MoCrSrS4 (Pm) | r2SCAN+rVV10 | formation enthalpy: -1.27 eV per atom